First-principles data

According to DFT-PBEsol, CuLaSr (space group Cmcm) has a Debye temperature from elastic constants of 151.7 K.

According to hybrid DFT (HSE06), TlNiSc2 (space group P4/mmm) has a Debye temperature from elastic constants of 289.4 K.

According to DFT-PBEsol, aluminum monoxycarbide (Al2CO) (space group P-4m2) has a Debye temperature from elastic constants of 812.5 K.

At the DFT-PBEsol level, germanium (Ge) (space group Cmcm) shows a Debye temperature from elastic constants of 314.9 K. In the lab, Ge (Fd-3m) shows a Debye temperature of 366 K.

At the DFT-PBEsol level, CuNbTaHf (space group F-43m) shows a Debye temperature from elastic constants of 286.7 K.

According to MACE-MPA-0 (machine-learned potential), PtMo3Ta4 (space group Pmmm) has a Debye temperature from elastic constants of 321.2 K.

At the DFT-PBEsol level, AlPS2Se2 (space group P1) shows a Debye temperature from elastic constants of 243.6 K.

According to hybrid DFT (HSE06), Pd3Zr (space group I4/mmm) has a Debye temperature from elastic constants of 349.1 K.

According to DFT-PBEsol, PbPd5 (space group C2/m) has a Debye temperature from elastic constants of 248.3 K.

At the DFT-PBEsol level, GaAlPSb (space group P3m1) shows a Debye temperature from elastic constants of 335.8 K.

At the DFT-PBEsol level, B3P2N (space group P3m1) shows a Debye temperature from elastic constants of 1047 K and a directionally averaged hole effective mass (harmonic mean) of 0.381 m_0.

At the BLYP level, K2HfH6 (space group P-62m) shows a Debye temperature from elastic constants of 341.8 K.

According to DFT-PBEsol, Hg2Mg3Se5 (space group I-4m2) has a Debye temperature from elastic constants of 184.7 K.

At the DFT-PBEsol level, CdAsP (space group C2) shows a Debye temperature from elastic constants of 250.1 K.

At the DFT-PBEsol level, hafnium germanate (HfGeO4) (space group I41/amd) shows a Debye temperature from elastic constants of 508.2 K.

According to DFT-PBEsol, GaBiS2 (space group P2/c) has a Debye temperature from elastic constants of 216.9 K.